Computed values

LDA predicts that ordered Ge0.5Sn0.5PbC (P3m1) has a volume of 20.5 Å³/atom.
PBEsol predicts that Ru2CoIrSi8 (R3m) (at 3 GPa) has a volume of 14.1 Å³/atom.
r2SCAN gives ordered HfSn0.5Si0.5O4 (I-4m2) (-1.5% biaxial strain in the (110) plane) a volume of 11.7 Å³/atom.
PET-OMAD-S (machine-learned potential) gives GaAl7 (P4/mmm) a volume of 16.2 Å³/atom.